We ran r2SCAN on MgZnO2 (Pmc21) with In on 3.12% of the Zn sites (6.6×10²⁰ cm⁻³) (ordered alloy, periodic array of neutral dopants, at the undoped r2SCAN lattice, no spin-orbit coupling) (remark: the same calculation in HSE06 missed its lab check) and found that its optical effective mass along a (undoped host with as many electrons in rigid bands) is 0.429 m_e, its optical effective mass along b (undoped host with as many electrons in rigid bands) is 0.448 m_e and its optical effective mass along c (undoped host with as many electrons in rigid bands) is 0.439 m_e.

We ran r2SCAN on Re-doped β-Ga2O3 (C2/m, 4.17% of Ga sites substituted, 1.6×10²¹ cm⁻³) (charge-neutral periodic doping, site bonded to 6 oxygen atoms, cell fixed to the undoped r2SCAN lattice, dopant site symmetry m, no spin-orbit interaction) (remark: the same calculation in HSE06 missed its lab check; dopant states pin the Fermi level, so the carrier count is an estimate) and found that its optical effective mass along a (undoped host with as many electrons in rigid bands) is 0.355 m_e, its optical effective mass along b (undoped host with as many electrons in rigid bands) is 0.353 m_e and its optical effective mass normal to a and b (undoped host with as many electrons in rigid bands) is 0.342 m_e.